{"compound": "Hg2PbS2Sn", "space_group": "Pm, No. 6", "method": "SCAN+rVV10", "remark": "doubtful: this method may have relaxed the cell to another structure than the given one", "alloy formation enthalpy from the P3m1 parent compounds HgSnS and HgPbS [meV per atom]": -11.74}